Simulation summary

HSE06 on r2SCAN+rVV10 geometries predicts that a free-standing (110) film of 3 cation layers cut from zinc blende (F-43m) ZnO (indices in the a, b, c = 4.5, 4.5, 4.5 Å setting, adsorbate-free) (remark: not checked against measurements; the k-mesh can miss a band edge) has a VBM depth below the mean vacuum level of the two faces of 6.72 eV, an EA (average of both surfaces) of 3.69 eV and a calculated energy band gap (counting any surface states) of 3.03 eV.

HSE06 on r2SCAN+rVV10 geometries predicts that two-layer PtS2 in parallel orientation (bottom layer AbC, top layer BcA) (stacking notation starts at the bottom, capitals mark anions) (remark: not checked against measurements) has a calculated energy band gap of 2.07 eV.

r²SCAN gives aluminum substituting for silicon next to hydrogen at an interstitial site in β-Si3N4 (charge 0, C1 symmetry, atom: the defect's H, with 1 N as neighbours) an Einstein frequency along the stiffest axis (all other atoms fixed) of 2612 cm⁻¹, a single-atom vibrational frequency along the axis of intermediate stiffness with all other atoms frozen of 1349 cm⁻¹ and a lowest principal Einstein frequency of the atom with the rest of the lattice held fixed of 1203 cm⁻¹.

RPBE predicts that a 2-atom Ta cluster on Mo(110) (lowest form found, unreacted with the surface) (remark: the same calculation in r2SCAN+rVV10 missed its lab check) has an Eb/n relative to isolated adatoms (positive = attractive) of 0.27 eV, an adatom detachment energy (one atom, final state an isolated adatom) of 0.53 eV, an energy per metal atom referenced to the bulk phase of the metal of 0.80 eV and a per-atom atomization energy of the supported cluster, to free atoms and the bare surface of 6.68 eV.

r²SCAN gives a Ga atom (bonded to 4 O; 3.35 Å from the defect) at an O vacancy holding one H (charge -1; as H on metal; the missing O was bonded to 1 Ga and 3 Zn; nearest metals Zn at 1.8 Å, Zn at 1.9 Å, Zn at 2.0 Å, Ga at 3.0 Å and In at 3.3 Å) in am-InGaZnO4 (remark: not checked against measurements; a learned potential made the glass; it may ionize in a larger cell; metals trap two of the electrons, and in HSE06 such forms are almost never as stable as charge +1; without the cell's charged background, about 0.2 eV higher per unit of positive charge; with the core hole its sign may differ) an initial-state Ga 1s core-level shift (CLS) from the mean Ga binding energy in the defect-free film of -0.22 eV and an initial-state gallium 1s core-electron binding energy minus that of the same atom without the defect of -0.13 eV.

B3LYP-D4/C-PCM with no outer waters predicts that the singly charged C2H7O7P2 anion in the aqueous phase (singlet, closed by a hydrogen bond from an acidic OH to another of its oxygens, protonated at alcohol O and phosphoryl O ×3; ligand, in any protonation state: 1-hydroxyethane-1,1-diphosphonate) has a r(O–H) for the most positive H of 0.973 Å and a zero-point energy (ZPE) of 307.2 kJ mol⁻¹.

scalar-relativistic r2SCAN predicts that the helium–gold neutral-atom pair in isolation (state: lowest found, ratio: interaction energy / unscreened nuclear repulsion energy) (remark: not checked against measurements) has a screening function at r = 0.35 Å of 0.110, a screening function at r = 0.4 Å of 0.0889, a screening function at r = 0.45 Å of 0.0718, a screening function at r = 0.5 Å of 0.0582, a screening function at r = 0.6 Å of 0.0389 and a screening function at r = 0.7 Å of 0.0265.

r2SCAN+rVV10 predicts that one Xe atom on free-standing monolayer h-BN with a ten-atom hole (two fused rings) whose 8 rim atoms each carry one H (the relaxed defect's two sides differ, and one is called the upper) (remark: r2SCAN+rVV10 missed its lab check on the few such cases measured) has a ΔETS for permeation (vs. free gas) of 0.60 eV, an adsorption energy (in its physisorption well on the upper side, negative if bound) of -0.159 eV, an adsorption energy (in its physisorption well on the way out below, negative if bound) of -0.158 eV and a barrier to pass through the sheet from its physisorption well on the upper side of 0.76 eV.